Simulation summary

With r2SCAN meta-GGA, we obtain for Pt_Hf in ordered Hf0.5Zr0.5O2 (P21) (alloy with ordered site occupancies) a Q_Bader(Pt), q = +2 of 1.92 e, a Q_Bader(Pt), q = 0 of 1.62 e, a Q_Bader(Pt), q = -1 of 1.31 e, a Q_Bader(Pt), q = -2 of 0.89 e and a Q_Bader(Pt), q = -4 of 0.05 e.
With r2SCAN meta-GGA, we obtain for interstitial Pt in wurtzite BeO (P63mc) a Q_Bader(Pt), q = -4 of -3.06 e.